Calculated properties

Q: What does r2SCAN+rVV10 give for the reaction Hf* + 4 F* + Sn(acac)2(g) → Hf vacancy + HfF3(acac)(g) + SnF(acac)(g) at a top Hf atom (originally bonded to 6 F; already out on the surface, 6.3 Å from its lattice site) on fluorinated monoclinic HfO2(-111), with 18.3 F per nm² (in a rebuilt form of the surface, 1.31 nm² cell) (remark: this method missed its lab check on which materials etch; the surface has many rebuilt forms, and lower ones may exist; the surface is metastable, as it has a lower form)?
A: The overall reaction energy per atom removed is 2.07 eV.

Q: What does HSE06-D3(BJ)//r2SCAN+rVV10 give for the etch reaction MgF2(s) + H2O(g) → MgF(OH)(g) + HF(g) of periodic bulk crystal of MgF2 (space group P42/mnm) (remark: only r2SCAN+rVV10 has a lab check's verdict)?
A: The overall reaction energy per atom removed is 4.88 eV.

Task: estimate the ωB97M-V//r2SCAN+rVV10 result for the reaction Al* + 3 F* + iPrOH(g) → AlF2(OiPr)(g) + HF(g) at the added Al atom (originally bonded to 5 F) on AlF3/α-AlF3(01-12) with one AlF3 unit added (1.92 nm² surface cell) (remark: r2SCAN+rVV10 missed its lab check on which materials etch).
Answer: overall reaction energy per atom removed 3.76 eV

Task: estimate the r2SCAN+rVV10 result for the etch reaction Ni(s) + HCOOH(g) → Ni(HCOO)(g) + 0.5 H2(g) of Ni(s) (space group Fm-3m).
Answer: overall reaction energy per atom removed 3.34 eV

Q: What does HSE06-D3(BJ)//r2SCAN+rVV10 give for the reaction Li* + F* + Hacnac(g) → Li vacancy + Li(acnac)(g) + HF(g) (acnac = 4-iminopent-2-en-2-olate) at a top Li atom (originally bonded to 5 F) on LiF surface with (100) orientation (1.18 nm² surface cell) (remark: r2SCAN+rVV10 missed its lab check on which materials etch)?
A: The overall reaction energy per atom removed is 3.87 eV.

Task: estimate the ωB97M-V//r2SCAN+rVV10 result for the reaction Ca* + 2 F* + 2 CH3OH(g) → Ca vacancy + Ca(OCH3)2(g) + 2 HF(g) at a top Ca atom (originally bonded to 7 F) on CaF2 surface with (111) orientation (1.52 nm² surface cell) (remark: r2SCAN+rVV10 missed its lab check on which materials etch).
Answer: overall reaction energy per atom removed 7.97 eV

Task: estimate the RPBE//r2SCAN+rVV10 result for the etch reaction GaF3(s) + iPrOH(g) → GaF2(OiPr)(g) + HF(g) of bulk GaF3 (space group R-3c) (remark: only r2SCAN+rVV10 has a lab check's verdict).
Answer: overall reaction energy per atom removed 1.38 eV

Task: estimate the ωB97M-V//r2SCAN+rVV10 result for the reaction Ga* + 3 F* + 2 NH3(g) → Ga vacancy + GaF(NH2)2(g) + 2 HF(g) at a top Ga atom (originally bonded to 3 F and 2 O) on fluorinated beta-Ga2O3(010), 11.6 F/nm² (1.37 nm² surface cell) (remark: r2SCAN+rVV10 missed its lab check on which materials etch; the surface is metastable, as it has a lower form).
Answer: overall reaction energy per atom removed 5.56 eV